First-principles data

We ran HSE on GdCrRuO$_{6}$ in Cc and found that its largest absolute integrated magnetization in any Gd atomic sphere is 6.87 μB, its largest absolute integrated magnetization in any Cr atomic sphere is 1.68 μB, its largest absolute integrated magnetization in any Ru atomic sphere is 1.60 μB and its largest absolute integrated magnetization in any O atomic sphere is 0.17 μB.
We ran r2SCAN+rVV10 on BiGeTe3 in C2/m and found that its occupation n_6s per Bi atom is 2.0, its centre of gravity of the occupied Bi 6s states with respect to the Fermi energy is -10.99 eV, its occupation n_6p per Bi atom is 2.6, its occupation n_4s per Ge atom is 1.9, its centre of gravity of the occupied Ge 4s states with respect to the Fermi energy is -7.14 eV and its occupation n_4p per Ge atom is 2.2.
When Li$_{2}$Ti$_{3}$S$_{6}$ in C2/m is calculated with r²SCAN, the first-neighbor distance r(Ti–S) is 2.45 Å and the first-neighbor distance r(Li–S) is 2.59 Å.
When C26H24CdF2N8O10 in P-1 is calculated with r2SCAN+rVV10, the CBM effective mass is 37.00 m₀.
We ran HSE on Cs$_{6}$ZnS$_{4}$ in P6$_{3}$mc and found that its calculated E$_{g}$ (direct) is 2.64 eV and its calculated band gap with SOC is 2.64 eV.
When rhombohedral GdOF is calculated with HSE, the calculated band-gap energy is 6.4 eV.
When La$_{2}$CCl in R$\bar{3}$m is calculated with r²SCAN, the lightness (L*) is 52, the CIELAB red-green coordinate a* is 6, the CIE 1976 b* coordinate is -2 and the chroma C* is 6.
When Ca$_{5}$Ag$_{2}$Zn in I4/mcm is calculated with r²SCAN, the worst-axis resistivity scaling figure of merit ρ$_{0}$ × λ is 23.9 ×10⁻¹⁶ Ω m².
When cubic Na$_{2}$WO$_{4}$ is calculated with r²SCAN, the bandgap pressure coefficient α$_{P}$ is 16.9 meV/GPa, the calculated band-gap deformation potential dE_g/d ln V is -1.02 eV, the calculated V(∂E$_{g}$^dir/∂V) is -1.06 eV and the bulk modulus is 60.3 GPa.
We ran r2SCAN+rVV10 on Cs$_{5}$AtCl$_{4}$ in I4/m and found that its calculated E$_{g}$ (direct) is 4.14 eV, its calculated band gap with SOC is 3.53 eV and its calculated E$_{g}$^dir (with SOC) is 3.53 eV.
We ran r2SCAN+rVV10 on K$_{2}$PbThS$_{4}$ in P2/m and found that its b-axis electron effective mass is 0.66 m₀, its electron effective mass at 2° from [101] is 0.76 m₀ and its electron effective mass at 4° from [10$\bar{1}$] is 6.6 m₀.
When AlGeTe$_{3}$ in Cmc2$_{1}$ is calculated with r2SCAN+rVV10, the real relative permittivity (n² − k²) at 633 nm is 9.3 and the ε″(633 nm) is 4.7.